Task: estimate the r²SCAN result for orthorhombic Zn8Pd3Ba3 (space group Immm).
Answer: mean Ba Bader volume 27.9 Å³, mean Pd Bader volume 22.7 Å³ and mean Zn Bader volume 19.6 Å³